Calculated properties

HSE06 ΔSCF on r2SCAN+rVV10 geometries run on amorphous SiO2 with 4.1 OH per nm², C atom (in C4H10OSi; bonded to 2 H, C and Si) of the adsorbed product of the step O-H* + O-Si(nPr)(OMe)2* → (O)2Si(nPr)(OMe)* + MeOH (earlier: Si(nPr)(OMe)3 binds at O-H and loses OMe as MeOH), coverage 0.69 per nm² (remark: not checked against measurements; one small patch, and a learned potential made the glass; the surface is metastable, as it has a lower form; the product may have lower forms) finished: core-level C 1s binding-energy shift (relative to C bonded to 2 H, C and Si in gaseous Si(nPr)(OMe)3) = 0.45 eV